Simulation summary

Crystal  Space group  Case  Theory  Mean nearest-neighbor separation [Å]  Slab thickness d between the centres of the outermost atoms [Å]  Shortest interatomic contact [Å]
tetragonal Tl₂ZnF₄  I4/mmm  (001) face, film 13.8 angstroms in thickness  HSE06  2.281  11.31  1.977